Computed values

Calculations on near-interface O vacancy in HfO$_{2}$/Si(001) (6.5 Å into the amorphous HfO2 from interface 1, the upper (001) face of Si against HfO2, total charge +2, reaction: H in the O vacancy + H on a nearby anion → the vacancy + H2) with DFT (r2SCAN) (remark: one path at one site in one model; the end was held apart, and is no minimum; the H2 is bound to the site; a doubtful saddle; no saddle lies above both ends; only H's modes are counted; not checked against measurements) yield a ZPE correction to the forward barrier (H) of -0.120 eV, a forward-barrier shift from zero-point motion with deuterium of -0.085 eV, a ΔZPE‡_rev (H) of 0.000 eV, a zero-point correction to the reverse barrier with deuterium of 0.000 eV, a zero-point vibrational energy (ZPVE) correction to the energy of reaction, with H of -0.120 eV and a ΔE$_{ZPE}$ (reaction, D) of -0.085 eV. With DFT (r2SCAN), we obtain for a Si dangling-bond defect with one Si-O and two Si-Si back bonds near the interface between the HfO$_{2}$/SiO$_{2}$ gate dielectric and Si(001) (model 2) (0.5 Å into the Si from interface 1, the upper (001) face of Si against SiO2, total charge 0, reaction: Si• + HF → Si-F + H) (remark: one path at one site in one model; the released atom ends up bonded, not free; the reactants have a lower arrangement; only H's modes are counted, with one too many at the saddle; not checked against measurements) a ZPE correction to the forward barrier (H) of -0.117 eV, a forward-barrier shift from zero-point motion with deuterium of -0.083 eV, a ΔZPE‡_rev (H) of -0.044 eV, a zero-point correction to the reverse barrier with deuterium of -0.031 eV, a zero-point vibrational energy (ZPVE) correction to the energy of reaction, with H of -0.073 eV and a ΔE$_{ZPE}$ (reaction, D) of -0.052 eV. Calculations on Si dangling bond back-bonded to two Si and one O near the SiO$_{2}$/Si(001) interface (1.2 Å into the Si from interface 1, total charge 0, reaction: Si-Cl + H2O → Si-OH + HCl) with DFT (r2SCAN) (remark: one path at one site in one model; an end point may not be fully relaxed; only H's modes are counted; not checked against measurements) yield a ZPE correction to the forward barrier (H) of -0.122 eV, a forward-barrier shift from zero-point motion with deuterium of -0.086 eV, a ΔZPE‡_rev (H) of -0.021 eV, a zero-point correction to the reverse barrier with deuterium of -0.015 eV, a zero-point vibrational energy (ZPVE) correction to the energy of reaction, with H of -0.101 eV and a ΔE$_{ZPE}$ (reaction, D) of -0.071 eV. Calculations on an unsaturated bond on a Si atom bonded to three C atoms, close to the interface of Al$_{2}$O$_{3}$ on 4H-SiC(0001) (0.9 Å into the 4H-SiC from interface 1, the Si face, (0001), of 4H-SiC against Al2O3, total charge 0, reaction: Si-H → bare Si + H on a nearby anion) with DFT (r2SCAN) (remark: one path at one site in one model; only H's modes are counted; the same calculation in HSE06 missed its lab check) yield a ZPE correction to the forward barrier (H) of -0.087 eV, a forward-barrier shift from zero-point motion with deuterium of -0.062 eV, a ΔZPE‡_rev (H) of -0.135 eV, a zero-point correction to the reverse barrier with deuterium of -0.095 eV, a zero-point vibrational energy (ZPVE) correction to the energy of reaction, with H of 0.048 eV and a ΔE$_{ZPE}$ (reaction, D) of 0.034 eV. Calculations on the reaction Ru(CH2CHCHCH2)(PhEt)* → Ru(CH2CHCHCH)(PhEt)* + H* on Ru(0001) precovered with 10.1 H per nm² (1.59 nm² cell, PhEt: ethylbenzene) with rev-vdW-DF2 (remark: the search may have missed a lower arrangement of the layer) yield a ΔZPE‡ (forward) of -0.14 eV. With DFT (r2SCAN), we obtain for a regular O atom near the interface of amorphous SiO2 on rutile SnO2(101) (1.9 Å into the amorphous SiO2 from interface 1, total charge +1, reaction: O-H → H on another O, sought towards the channel's middle) (remark: one path at one site in one model; a route with other bond changes is lower; only H's modes are counted; not checked against measurements) a ZPE correction to the forward barrier (H) of -0.126 eV, a forward-barrier shift from zero-point motion with deuterium of -0.089 eV, a ΔZPE‡_rev (H) of -0.139 eV, a zero-point correction to the reverse barrier with deuterium of -0.099 eV, a zero-point vibrational energy (ZPVE) correction to the energy of reaction, with H of 0.014 eV and a ΔE$_{ZPE}$ (reaction, D) of 0.010 eV. With DFT (r2SCAN), we obtain for a Ge dangling bond (backed by three Ge) near the interface of GeO2 on Ge(001) (0.9 Å into the Ge from interface 1, total charge 0, reaction: Ge-F + H2O → Ge-OH + HF) (remark: one path at one site in one model; HSE06 and r2SCAN have different tops; only H's modes are counted, with one too many at the saddle; not checked against measurements) a ZPE correction to the forward barrier (H) of -0.113 eV, a forward-barrier shift from zero-point motion with deuterium of -0.080 eV, a ΔZPE‡_rev (H) of -0.077 eV, a zero-point correction to the reverse barrier with deuterium of -0.055 eV, a zero-point vibrational energy (ZPVE) correction to the energy of reaction, with H of -0.035 eV and a ΔE$_{ZPE}$ (reaction, D) of -0.025 eV. Calculations on an interface-adjacent O vacancy for o-HfO$_{2}$(100) on a-SiO$_{2}$ (1.9 Å into the amorphous SiO2 from interface 1, total charge 0, reaction: Si-Si + H2O → Si-OH + H-Si) with DFT (r2SCAN) (remark: one path at one site in one model; the bonds that change differ from those named; only H's modes are counted; not checked against measurements) yield a ZPE correction to the forward barrier (H) of -0.141 eV, a forward-barrier shift from zero-point motion with deuterium of -0.100 eV, a ΔZPE‡_rev (H) of -0.075 eV, a zero-point correction to the reverse barrier with deuterium of -0.053 eV, a zero-point vibrational energy (ZPVE) correction to the energy of reaction, with H of -0.066 eV and a ΔE$_{ZPE}$ (reaction, D) of -0.047 eV. Calculations on a native O atom near the a-Al$_{2}$O$_{3}$/SnO(001) interface (6.1 Å into the amorphous Al2O3 from interface 2, total charge +1, reaction: O-H → H on another O, sought towards the channel's middle) with r2SCAN+rVV10 (remark: one path at one site in one model; only H's modes are counted, with one too many at the saddle; not checked against measurements) yield a ZPE correction to the forward barrier (H) of -0.049 eV, a forward-barrier shift from zero-point motion with deuterium of -0.035 eV, a ΔZPE‡_rev (H) of -0.042 eV, a zero-point correction to the reverse barrier with deuterium of -0.030 eV, a zero-point vibrational energy (ZPVE) correction to the energy of reaction, with H of -0.006 eV and a ΔE$_{ZPE}$ (reaction, D) of -0.005 eV.